At the ωB97M-V//ωB97X-D3(BJ) level, gaseous AlMe(NHMe) (name: methyl(methylamido)aluminium) (remark: not checked against measurements) shows an ionisation energy (vertical) of 7.04 eV, an adiabatic ionization energy of 6.16 eV, an EA_vert of 0.66 eV, an adiabatic EA of 1.04 eV and an E(neutral) − E(anion) at the anion's equilibrium geometry of 1.27 eV.
According to B2GP-PLYP-D3(BJ)//ωB97X-D3(BJ), gaseous SiCl(OSiH3) (name: chloro(siloxo)silicon) (remark: not checked against measurements) has an ionisation energy (vertical) of 9.77 eV, an adiabatic ionization energy of 8.97 eV, an EA_vert of 0.30 eV, an adiabatic EA of 0.64 eV and an E(neutral) − E(anion) at the anion's equilibrium geometry of 0.96 eV.
According to ωB97M-V//ωB97X-D3(BJ), gaseous IrF2Cl2 (name: dichlorodifluoroiridium) (remark: not checked against measurements; spin-contaminated) has an ionisation energy (vertical) of 11.43 eV.
At the B2GP-PLYP-D3(BJ)//ωB97X-D3(BJ) level, gaseous MoO2Me (name: methyldioxomolybdenum) (remark: not checked against measurements) shows an ionisation energy (vertical) of 8.50 eV, an adiabatic ionization energy of 8.30 eV and an EA_vert of 1.38 eV.
At the PBE0-D3(BJ)//ωB97X-D3(BJ) level, gaseous Si2H4 (name: disilene) shows an ionisation energy (vertical) of 7.96 eV and an adiabatic ionization energy of 7.83 eV.
At the CCSD(T)//ωB97X-D3(BJ) level, gaseous MgEt(NH2) (name: amido(ethyl)magnesium) (remark: not checked against measurements) shows an ionisation energy (vertical) of 8.65 eV, an adiabatic ionization energy of 8.10 eV, an adiabatic EA of 0.18 eV and an E(neutral) − E(anion) at the anion's equilibrium geometry of 0.63 eV.
According to ωB97M-V//ωB97X-D3(BJ), gaseous SiF(OMe) (name: fluoro(methoxo)silicon) (remark: not checked against measurements) has an ionisation energy (vertical) of 10.20 eV and an adiabatic ionization energy of 9.56 eV.
At the r2SCAN-D4//ωB97X-D3(BJ) level, gaseous CoCp(CNMe) (name: (cyclopentadienyl)(methyl isocyanide)cobalt) shows an ionisation energy (vertical) of 6.39 eV.